[scalar-relativistic r2SCAN] isolated neutral Ti–Ti diatomic system, lowest state identified, spin-unrestricted SCF (remark: spin-contaminated, so the true ground state's may differ): difference between the numbers of majority- and minority-spin electrons at 1 Å = 0.00, difference between the numbers of majority- and minority-spin electrons at 1.1 Å = 0.00, difference between the numbers of majority- and minority-spin electrons at 1.2 Å = 0.00, difference between the numbers of majority- and minority-spin electrons at 1.3 Å = 0.00, difference between the numbers of majority- and minority-spin electrons at 1.4 Å = 0.00, difference between the numbers of majority- and minority-spin electrons at 1.5 Å = 0.00
[scalar-relativistic LDA] isolated neutral Si–Cr atom pair, lowest state identified, spin-unrestricted SCF (remark: unlike r2SCAN's): difference between the numbers of majority- and minority-spin electrons at 1.1 Å = 2, difference between the numbers of majority- and minority-spin electrons at 1.2 Å = 2
[scalar-relativistic r2SCAN] isolated neutral Cr–Se atom pair, lowest state identified, spin-unrestricted SCF (remark: spin-contaminated, so the true ground state's may differ): difference between the numbers of majority- and minority-spin electrons at 2 Å = 4
[scalar-relativistic PBE0] isolated neutral K–Re atom pair, lowest state identified, spin-unrestricted SCF (remark: unlike r2SCAN's): difference between the numbers of majority- and minority-spin electrons at 1.5 Å = 2, difference between the numbers of majority- and minority-spin electrons at 1.6 Å = 2, difference between the numbers of majority- and minority-spin electrons at 1.8 Å = 2